DFT results

At the r2SCAN meta-GGA level, BiC2STi4 (space group P-6m2) shows a principal EFG component V_zz at the S site of 1.63 ×10²¹ V/m², an asymmetry parameter of the electric field gradient at S of 0.00, a magnitude of C_Q(S) of 2.73 MHz and a highest NQR transition frequency for S of 1.37 MHz.
According to r2SCAN meta-GGA, BaY2MgO5 (space group Immm) has a principal EFG component V_zz at the Mg site of -4.59 ×10²¹ V/m², an asymmetry parameter of the electric field gradient at Mg of 0.24, a magnitude of C_Q(Mg) of 22.1 MHz and a highest NQR transition frequency for Mg of 6.55 MHz.
According to r²SCAN+rVV10, AgRbSe (space group P63/mmc) has a principal EFG component V_zz at the Se site of -15.7 ×10²¹ V/m² and an asymmetry parameter of the electric field gradient at Se of 0.00.
According to r2SCAN meta-GGA, F7SnY (space group P21/c) has a principal EFG component V_zz at the Y site of -4.07 ×10²¹ V/m², an asymmetry parameter of the electric field gradient at Y of 0.40, a principal EFG component V_zz at the Sn site of -1.63 ×10²¹ V/m² and an asymmetry parameter of the electric field gradient at Sn of 0.32.
At the r2SCAN meta-GGA level, CeLiNaS3 (space group P21/m) shows a principal EFG component V_zz at the Na site of 0.22 ×10²¹ V/m², an asymmetry parameter of the electric field gradient at Na of 0.88, a magnitude of C_Q(Na) of 0.550 MHz, a highest NQR transition frequency for Na of 0.309 MHz, a principal EFG component V_zz at the Li site of 0.063 ×10²¹ V/m² and an asymmetry parameter of the electric field gradient at Li of 0.20.
At the r2SCAN meta-GGA level, N8Na4Np3Sc (space group C2/m) shows a principal EFG component V_zz at the Sc site of 4.45 ×10²¹ V/m², an asymmetry parameter of the electric field gradient at Sc of 0.73, a magnitude of C_Q(Sc) of 23.7 MHz and a highest NQR transition frequency for Sc of 4.78 MHz.
According to r2SCAN meta-GGA, GaPtV4 (space group Cmc21) has a principal EFG component V_zz at the Ga site of -4.00 ×10²¹ V/m², an asymmetry parameter of the electric field gradient at Ga of 0.30, a magnitude of C_Q(Ga) of 16.6 MHz and a highest NQR transition frequency for Ga of 8.40 MHz.
At the r2SCAN meta-GGA level, BiIn14Sn (space group P4/mmm) shows a principal EFG component V_zz at the Sn site of 3.54 ×10²¹ V/m², an asymmetry parameter of the electric field gradient at Sn of 0.00, a principal EFG component V_zz at the Bi site of 8.10 ×10²¹ V/m², an asymmetry parameter of the electric field gradient at Bi of 0.00, a magnitude of C_Q(Bi) of 82.7 MHz and a highest NQR transition frequency for Bi of 13.8 MHz.
At the r2SCAN meta-GGA level, HgInSr3 (space group Cmcm) shows a principal EFG component V_zz at the In site of 2.42 ×10²¹ V/m², an asymmetry parameter of the electric field gradient at In of 0.24, a magnitude of C_Q(In) of 45.2 MHz and a highest NQR transition frequency for In of 7.50 MHz.
At the r2SCAN meta-GGA level, AgAlSeS (space group Cc) shows a principal EFG component V_zz at the Ag site of 5.43 ×10²¹ V/m², an asymmetry parameter of the electric field gradient at Ag of 0.13, a principal EFG component V_zz at the Al site of -0.29 ×10²¹ V/m², an asymmetry parameter of the electric field gradient at Al of 0.70, a magnitude of C_Q(Al) of 1.04 MHz and a highest NQR transition frequency for Al of 0.288 MHz.
At the r2SCAN meta-GGA level, Cs2RbVO4 (space group P21/m) shows a principal EFG component V_zz at the Rb site of -6.04 ×10²¹ V/m², an asymmetry parameter of the electric field gradient at Rb of 0.02, a magnitude of C_Q(Rb) of 19.5 MHz, a highest NQR transition frequency for Rb of 9.74 MHz, a principal EFG component V_zz at the V site of -1.21 ×10²¹ V/m² and an asymmetry parameter of the electric field gradient at V of 0.60.
According to r2SCAN meta-GGA, Al7FO16Sr6 (space group I-42d) has a principal EFG component V_zz at the F site of 1.46 ×10²¹ V/m² and an asymmetry parameter of the electric field gradient at F of 0.00.